Simulation summary

compound & case & functional & remark & Bader charge on Si in the ground state [e] & Bader charge on Si in the core-hole state, including the charge of the hole [e] & number of electrons gained by the adsorbate on core-hole formation from Bader analysis, which overestimates the charge transfer \\
\hline
bare TiN(100) & Si atom (bonded to 3 H and Cl, and to N of the surface) of intact adsorbed SiH3Cl, coverage 0.86 per nm² & r2SCAN on r2SCAN+rVV10 geometries & at best metastable, as a reacted form is lower & 2.72 & 1.70 & 0.79 \\
bare Cu(100) & Si atom (in SiH2; bonded to 2 H, and to 4 Cu of the surface) of reacted SiH2I2 (split into SiH2 (on Cu) and 2 × I (on Cu)), coverage 0.99 per nm² & r2SCAN on r2SCAN+rVV10 geometries & other products may be lower & 1.23 & 0.25 & 1.37 \\